First-principles data

Crystal & Symmetry & Method & Result \\
\hline
Fr2CdH4 & Pnma & r2SCAN & ⟨q$_{Bader}$⟩(Fr) 0.80 e; ⟨q$_{Bader}$⟩(Cd) 0.50 e; ⟨q$_{Bader}$⟩(H) -0.53 e \\
BaZnAlSi2 & I-4m2 & r2SCAN & optical absorption per unit volume of a small spherical particle in water between 400 and 700 nm 11 μm²/μm³; optical absorption per unit volume of a small spherical particle in water between 700 and 1350 nm 5.6 μm²/μm³ \\
Sr$_{2}$YPt$_{4}$Zn$_{3}$ & #115 & r2SCAN & Y 4d orbital occupancy per atom 2.3; yttrium 4d band centre (filled states only, Fermi level at zero) -2.80 eV; Pt 5d orbital occupancy per atom 9.3; platinum 5d band centre (filled states only, Fermi level at zero) -3.17 eV; Zn 3d orbital occupancy per atom 10; zinc 3d band centre (filled states only, Fermi level at zero) -7.26 eV \\
Rb$_{2}$CrBr$_{2}$Cl$_{2}$ & #64 & r²SCAN+U+rVV10 & effective electron mass in the c direction 1.7 m_e; electron effective mass m$_{e}$* along the b direction 2.7 m_e; m$_{e}$* along a 5.2 m_e \\
PbNpF$_{6}$ & #225 & r2SCAN & computed band gap E$_{g}$ 2.09 eV \\
Co4Al & I4/m & r2SCAN & imaginary dielectric function ε$_{2}$ (interband only) at 3 eV 11; imaginary dielectric function ε$_{2}$ (interband only) at 5 eV 6.1 \\
MgRh$_{3}$In$_{2}$ & #164 & r2SCAN & ⟨q$_{Bader}$⟩(Mg) 1.61 e; ⟨q$_{Bader}$⟩(Rh) -0.93 e; ⟨q$_{Bader}$⟩(In) 0.58 e \\
MnTa$_{2}$Se$_{6}$ & #12 & r²SCAN+rVV10 & elastic stiffness C11 47.1 GPa; elastic stiffness C12 13.8 GPa; elastic stiffness C13 30.6 GPa; elastic stiffness C22 116 GPa; elastic stiffness C23 19.6 GPa; elastic stiffness C33 77.3 GPa \\
NaAgZrCl6 & P-31c & r²SCAN+rVV10 & Ag 4d orbital occupancy per atom 9.9; normalized first moment of the occupied Ag 4d projected density of states about the VBM -1.40 eV; Zr 4d orbital occupancy per atom 2.3; Cl 3p orbital occupancy per atom 5.5; normalized first moment of the occupied Cl 3p projected density of states about the VBM -2.60 eV \\
Na$_{2}$Ba$_{4}$Mo$_{2}$O$_{11}$ & #38 & r2SCAN & ΔE$_{hull}$ 0.0 meV per atom; cohesion energy 5.45 eV atom⁻¹; density 5.42 g/cc \\
Sr2ScWO6 & P21/c & r²SCAN+U & largest sphere-integrated spin magnetic moment 0.42 μ_B; min E(other magnetic orders) − min E(altermagnetic orders) -8.9 meV per magnetic atom \\
CrNi$_{4}$Zn$_{3}$ & #123 & r2SCAN & shortest Ni–Zn distance 2.49 Å; shortest Cr–Ni distance 2.54 Å \\